Simulation summary

- SrZn11 (I41/amd), (211) surface: r²SCAN γ_surf 1.12 J m-2
- Ca3MgSnTe5 (P3m1): r²SCAN calculated density 4.77 g cm⁻³, energy above the lowest-energy combination of other phases 36 meV per atom, cohesive energy 3.64 eV per atom